DFT results

* Zn2PdMg (space group Pmmn): r2SCAN mean Bader basin volume (Mg) 5.5 Å³, mean Bader basin volume (Pd) 22.2 Å³, mean Bader basin volume (Zn) 16.0 Å³
* Mg2Sb (space group C2/m): r2SCAN mean Bader basin volume (Mg) 8.7 Å³, mean Bader basin volume (Sb) 54.2 Å³
* In5ZnHf6 (space group Cmmm): r2SCAN mean Bader basin volume (Hf) 18.3 Å³, mean Bader basin volume (Zn) 19.1 Å³, mean Bader basin volume (In) 24.1 Å³
* OsMnRbO6 (space group P312): r2SCAN mean Bader basin volume (Rb) 27.1 Å³, mean Bader basin volume (Mn) 6.7 Å³, mean Bader basin volume (Os) 9.8 Å³, mean Bader basin volume (O) 14.9 Å³
* protactinium pentabromide (space group P21/c): r2SCAN+rVV10 mean Bader basin volume (Pa) 19.1 Å³, mean Bader basin volume (Br) 38.2 Å³
* AlSbO4 (space group I41md): r2SCAN mean Bader basin volume (Al) 3.3 Å³, mean Bader basin volume (Sb) 8.7 Å³, mean Bader basin volume (O) 12.3 Å³
* NiZnBi (space group P21/m): r2SCAN mean Bader basin volume (Ni) 13.6 Å³, mean Bader basin volume (Zn) 14.5 Å³, mean Bader basin volume (Bi) 26.1 Å³
* NiCs2F5 (space group P4/mmm): r2SCAN+U mean Bader basin volume (Cs) 34.0 Å³, mean Bader basin volume (Ni) 7.1 Å³, mean Bader basin volume (F) 14.6 Å³
* PbNiScLi (space group F-43m): r2SCAN mean Bader basin volume (Li) 3.3 Å³, mean Bader basin volume (Sc) 12.3 Å³, mean Bader basin volume (Ni) 19.3 Å³, mean Bader basin volume (Pb) 30.1 Å³
* CuPd5Se8 (space group F-43m): r2SCAN mean Bader basin volume (Cu) 15.7 Å³, mean Bader basin volume (Pd) 17.0 Å³, mean Bader basin volume (Se) 23.6 Å³
* Ga4Sc2Y (space group I4/mmm): r2SCAN mean Bader basin volume (Y) 17.2 Å³, mean Bader basin volume (Sc) 12.2 Å³, mean Bader basin volume (Ga) 24.4 Å³
* La6C2NCl3 (space group C2/m): r2SCAN mean Bader basin volume (La) 23.3 Å³, mean Bader basin volume (C) 19.1 Å³, mean Bader basin volume (N) 16.1 Å³, mean Bader basin volume (Cl) 27.6 Å³